Formula & Space group & Case & Theory & Remark & Result \\
\hline
β-Ga2O3 & C2/m & Be on Ga's site next to Zr on Ga's site, charge 0, on the Ga site with 4 O at 1.84 to 1.87 Å and the Ga site with 6 O at 1.94 to 2.08 Å, atom: O with 1 Be at 1.74 Å, 1 Ga at 1.97 Å and 1 Zr at 1.97 Å, 1.7 Å from the defect & HSE06 ΔSCF on r2SCAN geometries & such values missed their lab check & oxygen 1s core-electron binding energy minus its value at the same site in the defect-free lattice -0.29 eV; O 1s binding energy minus its site-averaged value in the defect-free lattice -0.52 eV \\
non-crystalline In-Zn oxide of metal composition In:Zn = 1:3 & - & O atom (of a hydroxyl; neighbours Zn at 2.03 Å (which has 5 O), In at 2.23 Å (5 O); H at 0.977 Å; 0.98 Å from the defect) at two interstitial H from a split H2 (charge 0; as one H on metal and a hydroxyl; the metals nearest to either H are Zn at 1.6 Å, Zn at 1.7 Å, Zn at 2.5 Å, Zn at 2.5 Å and In at 2.7 Å) & HSE06 ΔSCF on r2SCAN geometries & a learned potential made the glass; includes a lasting rearrangement of the glass & ΔBE(O 1s) relative to the O mean in the defect-free film 1.06 eV \\
non-crystalline Ga-Zn oxide of metal composition Ga:Zn = 5:1 & - & O atom (neighbours Ga at 1.80 Å (which has 4 O), Ga at 1.82 Å (4 O), Zn at 1.97 Å (5 O)), sample 7, generated by quenching, no defect introduced & HSE06 ΔSCF on r2SCAN geometries & not checked against measurements; a learned potential made the glass & ΔBE(O 1s) relative to the O mean in the defect-free film -0.35 eV \\
HfO2 on Si(001) & - & O atom (bonded to 1 Si at 1.59 Å and 1 Hf at 2.08 Å with an angle of 143°; 3.4 Å from the defect's centre; 1.0 Å into the amorphous HfO2 from the interface) at a Si dangling bond (backed by two Si and one O) with P in place of the Si (charge -2; 0.4 Å into the Si from the interface) in a stack & HSE06 ΔSCF & atoms' shifts narrowly missed their lab check; one small model of the interface; includes a wider rearrangement of the stack & O 1s BE shift (reference: mean peak position inside the amorphous HfO$_2$, defect absent) -0.96 eV \\
ZrO$_2$/SiO$_2$/Si(001) & - & O atom (bonded to 2 Si at 1.59 to 1.67 Å with an angle of 138°; 1.6 Å from the defect's centre; 0.1 Å into the Si from the Si/SiO2 interface at the channel's lower face) at a Si dangling bond (backed by two Si and one O) (charge +1; 1.0 Å into the Si from the Si/SiO2 interface at the channel's lower face) in a stack & HSE06 ΔSCF & atoms' shifts narrowly missed their lab check; one small model of the interface; includes this model's interface dipole & O 1s core-level shift (CLS) referenced to the mean binding energy within the a-SiO$_2$ on the channel's upper side in the absence of the defect -0.45 eV \\
amorphous InGaZn$_4$O$_7$ capped with amorphous Al$_2$O$_3$ & - & O atom (bonded to 1 Al at 1.80 Å, 1 Ga at 1.90 Å and 2 Zn at 2.01 to 2.19 Å; 2.6 Å from the defect's centre; 0.4 Å into the amorphous Al2O3 from the interface) at an O vacancy with added N (charge +2; spin moment 1 μB; 0.6 Å into the amorphous InGaZn4O7 from the interface) in a stack & r2SCAN ΔSCF on HSE06 geometries & atoms' shifts narrowly missed their lab check; one small model of the interface; the mean of any spin-split line; includes a wider rearrangement of the stack & O 1s BE shift (reference: mean peak position inside the amorphous Al$_2$O$_3$, defect absent) 0.52 eV \\
non-crystalline In-Ga oxide of metal composition In:Ga = 1:5 & - & O atom (of a hydroxyl; neighbours Ga at 1.88 Å (which has 3 O), Ga at 1.90 Å (4 O); H at 1.013 Å; 1.01 Å from the defect) at an O vacancy holding two H (charge +2; as one H on metal and a hydroxyl; the missing O was bonded to 1 In and 2 Ga; nearest metals Ga at 1.8 Å, Ga at 1.9 Å, In at 2.5 Å, Ga at 3.2 Å and Ga at 3.6 Å) & HSE06 ΔSCF on r2SCAN geometries & a learned potential made the glass; without the cell's charged background, about 0.2 eV higher per unit of positive charge & ΔBE(O 1s) relative to the O mean in the defect-free film 1.55 eV \\
non-crystalline In-Zn oxide of metal composition In:Zn = 1:1 & - & O atom (neighbours Zn at 2.04 Å (which has 5 O), In at 2.11 Å (6 O), In at 2.18 Å (3 O), In at 2.23 Å (6 O); 3.4 Å from the defect) at an O vacancy (charge 0; the missing O was bonded to 2 In and 2 Zn; nearest metals In at 1.4 Å, Zn at 1.7 Å, In at 2.6 Å, Zn at 2.7 Å and Zn at 3.0 Å) & HSE06 ΔSCF on r2SCAN geometries & not checked against measurements; a learned potential made the glass; it may ionize in a larger cell & ΔBE(O 1s) relative to the O mean in the defect-free film -0.04 eV \\
In-Ga-Zn oxide (amorphous, 4:1:1 metal atomic ratio) & - & O atom (neighbours Zn at 2.03 Å (which has 5 O), In at 2.05 Å (4 O), In at 2.11 Å (4 O); 2.75 Å from the defect) at an O vacancy holding two H (charge 0; as two H on metals; the missing O was bonded to 4 In; nearest metals In at 2.1 Å, In at 2.2 Å, In at 2.3 Å, In at 2.4 Å and Ga at 3.2 Å) & r2SCAN ΔSCF & not checked against measurements; a learned potential made the glass & ΔBE(O 1s) relative to the O mean in the defect-free film -0.08 eV \\
non-crystalline In-Zn oxide of metal composition In:Zn = 5:1 & - & O atom (neighbours Zn at 1.96 Å (which has 4 O), In at 2.11 Å (5 O), In at 2.19 Å (6 O), In at 2.22 Å (6 O)), sample 3, generated by quenching, no defect introduced & HSE06 ΔSCF on r2SCAN geometries & not checked against measurements; a learned potential made the glass & ΔBE(O 1s) relative to the O mean in the defect-free film 0.07 eV \\
amorphous In-Ga oxide (In:Ga = 3:1) & - & O atom (neighbours Ga at 1.94 Å (which has 5 O), In at 2.05 Å (6 O), In at 2.09 Å (6 O)), defect-free, quenched sample 7 & r2SCAN ΔSCF & not checked against measurements; a learned potential made the glass & ΔBE(O 1s) relative to the O mean in the defect-free film -0.29 eV \\
amorphous Al$_2$O$_3$ capped with amorphous HfO$_2$ & - & O atom (bonded to 3 Al at 1.78 to 1.91 Å; 5.5 Å into the amorphous Al2O3 from the interface) in a stack & r2SCAN ΔSCF on HSE06 geometries & atoms' shifts narrowly missed their lab check; one small model of the interface & O 1s core-electron binding energy shift (ΔCEBE), with the a-Al$_2$O$_3$ interior average set to zero 0.08 eV \\
non-crystalline In-Zn oxide of metal composition In:Zn = 1:2 & - & O atom (of a hydroxyl; neighbours Zn at 2.05 Å (which has 4 O), Zn at 2.10 Å (5 O), In at 2.30 Å (6 O); H at 0.969 Å; 0.97 Å from the defect) at interstitial H (charge +1; as a hydroxyl; nearest metals Zn at 2.4 Å, Zn at 2.5 Å, Zn at 2.6 Å, Zn at 2.7 Å and In at 2.7 Å) & r2SCAN ΔSCF & a learned potential made the glass; without the cell's charged background, about 0.2 eV higher per unit of positive charge & ΔBE(O 1s) relative to the O mean in the defect-free film 1.99 eV \\
amorphous Al$_2$O$_3$ capped with amorphous ZrO$_2$ & - & O atom (bonded to 3 Al at 1.75 to 1.87 Å; 3.7 Å from the defect's centre; 1.7 Å into the amorphous Al2O3 from the interface) at an O vacancy (charge 0; 3.0 Å into the amorphous Al2O3 from the interface) in a stack & PBEsol ΔSCF on HSE06 geometries & atoms' shifts narrowly missed their lab check; one small model of the interface & O 1s core-level shift relative to the same atom in the defect-free structure -0.06 eV; initial-state contribution to the O 1s core-level shift relative to the same atom without the defect -0.01 eV; final-state contribution to the O 1s core-level shift relative to the same atom without the defect -0.05 eV \\
pristine hexagonal La$_2$O$_3$(0001) & - & surface O atom (bonded to H and 3 La; 0.4 Å above the adsorbate-free surface's top heavy atom) beside reacted acetylacetone (enol) (split into C5H7O2 (on La) and H (on O)), at a coverage of 0.83/nm² & r2SCAN ΔSCF on r2SCAN+rVV10 geometries & its lab check passed, but had no case like this; the substrate's O line converged slowly; other products may be lower; a little less sure, as it converged slowly & O 1s relative binding energy (substrate line set to zero) 2.67 eV; final-state relaxation term in BE(O 1s) − BE(substrate O 1s) 1.34 eV \\
In-Ga-Zn oxide (amorphous, 10:1:1 metal atomic ratio) & - & O atom (neighbours In at 2.07 Å (which has 5 O), In at 2.08 Å (5 O), In at 2.17 Å (6 O); 2.62 Å from the defect) at an O vacancy (charge 0; the missing O was bonded to 3 In and 1 Zn; nearest metals In at 2.1 Å, In at 2.1 Å, Zn at 2.6 Å, In at 2.9 Å and Zn at 3.7 Å) & LAK ΔSCF on r2SCAN geometries & not checked against measurements; a learned potential made the glass & ΔBE(O 1s) relative to the O mean in the defect-free film -0.11 eV \\